Calculated properties

| crystal | symmetry | case | experimental value | theory | remark | result |
|---|---|---|---|---|---|---|
| monoclinic ordered MoSe1.25Te0.75 | Pm | - | - | r²SCAN+D3(BJ)-ATM | - | lowest optical phonon at the zone centre (negative if imaginary) 22.14 cm⁻¹ |
| orthorhombic ordered In0.25Ga0.25Al0.5P | Amm2 | - | - | PBEsol | - | volume 22 Å³ per atom |
| LaYGa2O6 | R32 | - | - | PBEsol | doubtful | hole mass (harmonic mean over directions) 1.687 m_e |
| orthorhombic ordered Ga0.5Al0.5Sb0.75As0.25 | Amm2 | - | - | PBE+D3 | doubtful: the gap is so narrow that the bands may be inverted | hole mass (harmonic mean over directions) 0.062 m_e |
| YAlO3 | R-3c | +0.5% biaxial strain in the (0001) plane | - | PBEsol | - | strain normal to the (0001) plane -0.254 % |
| Pd3Zn3Al2 | Pmm2 | - | - | LDA | - | density of states at the Fermi level 0.294 states/eV per atom |
| trigonal Lu2YLaO6 | P-3m1 | - | - | PBE | - | formation energy -3.5 eV per atom |
| α-Ti | P63/mmc | - | - | LDA | - | density of states within about 0.2 eV of the Fermi level 1.074 states/eV per atom; mean Fermi velocity 2.729 10⁵ m/s |
| monoclinic Ni2Co3Si10 | C2/m | -3% [100] uniaxial strain | - | LDA | - | volume 12 Å³ per atom |
| tetragonal NiCuCoTi | P4mm | - | - | r²SCAN+rVV10 | - | largest spin moment on one atom 1.263 μB |
| ZrCoSb | F-43m | on the lattice of ZrCoBi | - | r2SCAN | - | hole mass (harmonic mean over directions) 1.249 m_e; largest spin moment on one atom 0.000 μB |
| yavapaiite-type BaGeP2O8 | - | - | - | HSE06@PBE | - | calculated smallest direct gap 6.483 eV |
| alpha-gallium fluoride | - | in the AlF3 lattice | - | PET-OMat-S (machine-learned potential) | - | highest zone-centre vibration of the computed cell 638.1 cm⁻¹ |
| orthorhombic ordered W0.5Mo0.5 | Imma | -1.2% [010] uniaxial strain | - | WC | - | density of states within about 0.2 eV of the Fermi level 0.524 states/eV per atom |
| cubic Cd2Pt | Fm-3m | - | - | SCAN | doubtful: it includes the strain energy of another functional's geometry | formation energy -0.3 eV per atom |
| CoBC | P-6m2 | - | - | PBE | - | density 5.819 g/cm³; mean distance to the nearest neighbour 1.851 Å; lattice constant a 2.734 Å; lattice constant c 3.603 Å; mean distance from the Co site to its 12 nearest neighbours 2.395 Å |
| rhombohedral ordered Hf0.75Zr0.25N | R-3m | +2% (10-10) biaxial strain | - | PBE | - | strain normal to the (10-10) plane -1.415 % |
| monoclinic SnPb5S4Se2 | C2/m | - | - | PBE | - | calculated band gap 0.3 eV |
| hexagonal Zn2PH | P-6m2 | in the Zn2PF lattice | - | r²SCAN+D3(BJ) | - | density of states within about 0.2 eV of the Fermi level 0.025 states/eV per atom |
| cubic Ba3SiO | Pm-3m | - | - | SevenNet-0 (machine-learned potential) | - | bulk modulus 41 GPa |
| tetragonal AgW4 | I4/m | - | - | PBEsol | - | density of states within about 0.2 eV of the Fermi level 0.793 states/eV per atom |
| ScIn2BN4 | P3m1 | - | - | PBE | - | hole mass (harmonic mean over directions) 0.424 m_e |
| monoclinic VNbRu2N4 | Cm | - | - | PBE | - | lattice constant a 5.756 Å; lattice constant b 5.548 Å; lattice constant c 5.692 Å; density 8.325 g/cm³; mean distance to the nearest neighbour 2.061 Å; β of the conventional cell 118.1 ° |
| monoclinic lead selenate | C2/c | - | PbSeO4 (monoclinic, P21/c): density 6.48 g/cm³ (X-ray diffraction) | PBEsol | - | density 6.223 g/cm³; mean distance to the nearest neighbour 1.824 Å; lattice constant a 8.162 Å; lattice constant b 5.181 Å; lattice constant c 9.065 Å; β of the conventional cell 102.9 ° |